Simulation summary

monoclinic ZrO2 (P2_1/c, #14), Al-Cl pair (Al_Zr–Cl_O), ground-state configuration in each charge state
functional: HSE06 hybrid DFT
remark: not checked against measurements
trap level E_t − E_v (0/-): 5.11 eV
shift per unit pressure of the (0/-1) defect level measured from the valence band edge, E_T − E_V: 8 meV/GPa
shift per unit pressure of the (0/-1) trap depth measured from the conduction band edge, E_C − E_T: -12 meV/GPa

aluminum and phosphorus co-doped HfO2, monoclinic P21/c polymorph, 9.38% and 9.38% of cation sites respectively, fully relaxed, single Hf26Al3P3O64 SQS
functional: r2SCAN+rVV10
average Born effective charge of Al: 3.31 e
average Born effective charge of Hf: 5.06 e
average Born effective charge of P: 4.07 e
average Born effective charge of O: -2.40 e

aqueous reaction S(O)2(OH)(OOH) + H16Si10 (SMILES [SiH2]1[SiH]2[SiH2][SiH]3[SiH2][SiH]1[SiH2][SiH]([SiH2]2)[SiH2]3) → H2SO4 + H16OSi10 (SMILES O[Si]12[SiH2][SiH]3[SiH2][SiH]([SiH2][SiH]([SiH2]3)[SiH2]1)[SiH2]2), 1 M undissociated species in pure water, implicit solvent only
functional: ωB97M-V/SMD//B3LYP-D4
remark: checked against only a few measurements
ΔG of reaction (25 °C): -417.1 kJ/mol
reaction energy (electronic, no ZPE or thermal corrections): -423.6 kJ/mol

zinc-blende BN, Be-vacancy pair (Be_B–V_B), ground-state configuration in each charge state
functional: DD-r2SCAN
remark: the spin is unsure; not checked against measurements
algebraically smallest eigenvalue of P_ij, the elastic dipole tensor, in the 0 charge state (positive if the crystal expands): 7.8 eV
P_2 (q = 0), elastic dipole tensor eigenvalue with P_1 ≤ P_2 ≤ P_3 (positive for expansion): 15.5 eV
maximum eigenvalue of the elastic dipole tensor P_ij for q = 0 (positive = expansive): 15.6 eV

the gas-phase ion-pair formation e⁻ + YCl3(thf) → YCl2(thf)⁺ + Cl⁻ + e⁻, thf: tetrahydrofuran
functional: ωB97M-V//ωB97X-D3(BJ)
remark: not checked against measurements
reaction threshold energy from thermochemistry at 0 K: 7.34 eV

the aqueous cleavage of the Si-O bond of Si(CH3)2(OH)-OH (a cluster model of a low-k organosilicate) by water (helped by H3PO4), 3 further explicit waters, etchant at 1 mol/L, direct path with no adduct
functional: B3LYP-D4/C-PCM
remark: this method missed its lab check
G(top) − G(bottom) at 25 °C for the two points that set the ωB97M-V barrier: 85.7 kJ/mol

zinc-blende GaAs (F-43m), interstitial Ir, charge +2, spin 1/2, about Cs symmetry, nucleus: As with 1 Ir at 2.42 Å and 3 Ga at 2.47 to 2.51 Å, 2.42 Å from the atom with the most spin, mean of 2 alike
functional: PBEsol on HSE06 geometries
⁷⁵As nuclear quadrupole coupling constant: 43.7 MHz
integrated spin magnetization in the atom's Voronoi volume: 0.048 electrons

monoclinic Ga2O3, S-Zn pair (S_O–Zn_Ga), charge -1, on the O site with 3 Ga at 1.84 to 1.94 Å and the Ga site with 4 O at 1.84 to 1.87 Å, atom: S with 1 Zn at 2.21 Å, 2 Ga at 2.25 Å and 4 O at 2.85 to 2.86 Å, part of the defect
functional: r2SCAN ΔSCF
remark: such values missed their lab check, which had only other elements
S 2p core-level shift with respect to S_O in the 0 charge state: -0.76 eV
initial-state term of ΔE_B(S 2p) (reference: S on the O site, defect charge 0): -0.72 eV
final-state component of the S 2p CLS (vs. S_O with q = 0): -0.04 eV